{"formula": "lanthanum-doped wurtzite Al0.83Sc0.17N (12.5% of cation sites)", "case": "stress-free, one quasi-random Al34Sc8La6N48 cell", "xc": "r2SCAN", "remark": "not checked against measurements", "a-axis lattice parameter [Å]": 3.300, "cell parameter c [Å]": 5.144}
{"formula": "the aqueous cleavage of the Si-H bond of Si(SiH3)3-H (a cluster model of silicon) by acid hydrolysis with H3O⁺", "case": "3 further explicit waters, etchant at 1 mol/L, direct path with no adduct", "xc": "r2SCAN-D4/SMD//B3LYP-D4", "remark": "this method missed its lab check; probably too high, as the hydronium must stay beside the bond", "Gibbs energy of activation at 25 °C taken as the largest increase from the reactants or any preceding minimum [kJ mol⁻¹]": 125.3, "log10(k_Eyring/s⁻¹) per bond at 25 °C with 1 mol/L etchant": -9.2}
{"formula": "amorphous Nb2O5", "case": "one H2 molecule, at one cell's bottleneck, in a ring of 6 Nb and 6 O atoms, centred 2.03 Å from the nearest atom of the undisturbed glass, closest contact H to O 2.04 Å", "xc": "r2SCAN+rVV10", "remark": "not checked against measurements; a learned potential made the glass", "ETS − E_gas for permeation (TS: highest point of the easiest path through the glass, gas: free-gas reference state) [eV]": 0.80, "percolation barrier for diffusion through the glass, measured from the deepest site [eV]": 0.87, "ZPE correction to the permeation barrier [eV]": 0.16}
{"formula": "cristobalite-like GeSe2", "sg": "I-42d", "case": "Si on Ge's site", "xc": "r2SCAN+rVV10", "remark": "this charge state isn't settled", "nearest-neighbour Si–Se distance, charge state -2 [Å]": 2.24, "magnitude of the Si displacement from its lattice site for defect charge -2 [Å]": 0.16}
{"formula": "monoclinic InGaZnO4", "sg": "#10", "case": "platinum replacing gallium, with its cations ordered, net spin 0 μB at charge +1 and 1 μB at charge 0", "xc": "DD-r2SCAN + one-dimensional multiphonon theory with HSE06 coupling", "remark": "a lower electronic state was found; other routes probably dominate; such values missed their lab check badly, and real capture can be far faster", "direct multiphonon electron capture cross-section at 300 K, charge state +1 [cm²]": 3.1e-17}
{"formula": "pristine W(110)", "case": "reaction [C3H8N]* + Hf(NMe2)4 → NMe2* + [C3H8N]Hf(NMe2)3* (Hf(NMe2)4 = tetrakis(dimethylamido)hafnium) at a full inhibitor layer of trimethylamine (bound by NMe3 → C3H8N* + ½ H2; 3.4 per nm²), less one molecule per cell,, 1.48 nm² cell", "xc": "rev-vdW-DF2//r2SCAN+rVV10", "remark": "not checked against measurements", "final-state energy with products adsorbed, relative to reactants at infinite separation [eV]": 0.28}
{"formula": "cleavage of the Si–O bond by H2SO4 in water for the Si(OH)3-OSi(OH)3 cluster model of SiO2", "case": "3 further explicit waters, etchant at 1 mol/L, its parts already together, associative path", "xc": "ωB97M-V/C-PCM//B3LYP-D4", "remark": "this method missed its lab check; the change with temperature is unreliable", "log10 of the Eyring rate constant per bond (s⁻¹) at 80 °C and 1 M preassociated etchant": 1.3, "log10 of the Eyring rate constant per bond (s⁻¹) at 160 °C and 1 M preassociated etchant": 1.4}
{"formula": "O dangling bond (backed by one Si) near the interface of SiO2 on Si0.5Ge0.5(001) strained to Si", "case": "5.5 Å into the amorphous SiO2 from interface 1", "xc": "r2SCAN", "remark": "one site in one model; shallow levels aren't counted; a metastable neutral radical may be missing", "stable charge state q for EF anywhere in the Si0.5Ge0.5 band gap [e]": -1}